Calculated properties

compound, symmetry, case, theory, formation energy E_f [eV]
Sc3SbTe2, Immm, "neutral Sc vacancy, Sc-rich", r2SCAN+rVV10, 0.75
titanium nitride (Ti4N5), C2/m, "neutral vacant nitrogen site, nitrogen chemical potential at its upper limit", r²SCAN, 2.40